Calculated properties

r2SCAN gives Rh5NiAl4 (P4/mmm) a net spin moment of 0.2 μ_B/atom.

LAK predicts that Sr4Mg4GaSn3 (Pm) (remark: doubtful: it includes the strain energy of another functional's geometry) has an enthalpy of formation of -0.5 eV atom⁻¹.

HSE06 predicts that BaPb4TeS4 (Imm2) (remark: doubtful: the cell and its end members may not have kept one structure) has an energy relative to the composition-weighted average of BaPb4Te5 and BaPb4S5 in their Immm forms of 14.17 meV per atom.

LDA gives a neutral O interstitial in Cd2SSe (R3m) (48-atom cell, from the pure elements) (remark: doubtful: it includes the strain energy of another functional's geometry) a formation energy E_f of -0.7 eV.

HSE06 predicts that a (1 0 1)-oriented surface of Hf2PdH2 (I4/mmm) (6.1 Å thick layer) has a calculated bandgap energy of 0.0 eV.

WC predicts that Ag4TeSe2S3 (C2/m) (remark: doubtful: the cell and its end members may not have kept one structure) has an energy relative to the composition-weighted average of Ag4TeSe5 and Ag4TeS5 in their I4/m forms of 3.960 meV per atom.

HSE06 gives a (1 0 0)-oriented surface of Ge9C (Imm2) (3.8 Å thick layer) a calculated bandgap energy of 1.2 eV.

MACE-MPA-0 (machine-learned potential) predicts that Sr3As2P (P-62m) has an average volume per atom of 30 Å³/atom.

EAM (force field) gives a (1 0 0)-oriented surface of Ta8W (I4/mmm) (19.6 Å thick layer) a surface energy γ of 2.4 J m⁻².

r2SCAN gives Mn_Si in chalcopyrite cadmium silicon arsenide (I-42d) (10% Mn-doped) a total magnetic moment per cell of 3 μB and a highest spin magnetic moment among all atomic sites of 3.733 μB.

HISS predicts that Mg2Sc3Pd4 (P-3m1) has a calculated bandgap energy of 0.0 eV.

GAM predicts that a (0 1 0)-oriented surface of PrIrGe (Pnma) (4.4 Å thick layer) has a DOS within ~0.2 eV of EF of 2.570 states/eV per atom, a spin polarisation of the electronic states near the Fermi level of 84.92 % and a highest spin magnetic moment among all atomic sites of 2.378 μB.